Calculated properties

Formula & Space group & System & Functional & Remark & Result \\
\hline
rhombohedral CrNb$_3$N$_4$ & R$\bar{3}$m, #166 & at the lattice parameters of Hf$_3$CrN$_4$ & DFT-LDA & doubtful & electronic density of states near the Fermi level (within about 0.2 eV) 0.551 states/eV per atom; maximum site-projected spin moment 1.964 μ_B \\
Au5Sn & P2/m & - & LDA (VWN) & - & electronic density of states near the Fermi level (within about 0.2 eV) 0.324 states/eV per atom \\
tetragonal InNi$_2$La$_2$ & P4/mbm, #127 & under biaxial strain of +1.2% in the (100) plane & DFT (PBEsol) & - & electronic density of states near the Fermi level (within about 0.2 eV) 0.685 states/eV per atom; strain energy per atom 1.831 meV per atom; mean in-plane normal stress in the tension-positive convention 1.094 GPa \\
rhombohedral Ta$_5$CN$_4$ & R$\bar{3}$m, #166 & under 6 GPa & SOGGA11 & - & electronic density of states near the Fermi level (within about 0.2 eV) 0.350 states/eV per atom \\
tetragonal GaZn$_3$Au$_4$Ca$_2$ & P$\bar{4}$m2, #115 & uniaxial [110] strain of -1.5% & DFT (PBEsol) & doubtful & electronic density of states near the Fermi level (within about 0.2 eV) 0.409 states/eV per atom \\
Ta4IrCu3 & Pmmm & - & HSE06 hybrid DFT & - & electronic density of states near the Fermi level (within about 0.2 eV) 0.619 states/eV per atom \\
trigonal InWV & P3m1, #156 & - & DFT (PBEsol) & - & electronic density of states near the Fermi level (within about 0.2 eV) 0.312 states/eV per atom; mean Fermi velocity ⟨v$_F$⟩ 4.653 10⁵ m/s \\
SnGe7C2 & I-4m2 & +0.75% uniaxial strain along [100] & r2SCAN meta-GGA & doubtful & electronic density of states near the Fermi level (within about 0.2 eV) 0.147 states/eV per atom \\
SrPd2Si2 & P4/nmm & - & r2SCAN meta-GGA & - & electronic density of states near the Fermi level (within about 0.2 eV) 0.429 states/eV per atom \\
rhombohedral ZnPb$_3$STe$_3$ & R3m, #160 & at the lattice parameters of Hg$_3$ZnSTe$_3$ & DFT (PBEsol) & - & electronic density of states near the Fermi level (within about 0.2 eV) 0.409 states/eV per atom \\
monoclinic In$_4$AuAg$_2$ & C2/m, #12 & - & DFT-LDA & - & electronic density of states near the Fermi level (within about 0.2 eV) 0.377 states/eV per atom \\
orthorhombic TiBrI$_2$ & Ama2, #40 & - & r2SCAN+D3(BJ) & - & electronic density of states near the Fermi level (within about 0.2 eV) 0.586 states/eV per atom; near-E$_F$ spin polarization 99.80 %; maximum site-projected spin moment 0.927 μ_B \\